Calculated properties

compound; symmetry; system; theory; result
MgMo₂Si₂(100); P4/mbm, #127; 6.6 Å film; r2SCAN+SOC; surface energy per unit area 2.60 J m-2
Ca₄Al₂N(110); I4₁/amd, #141; 5.1 Å film; LDA; theoretical energy band gap 0.00 eV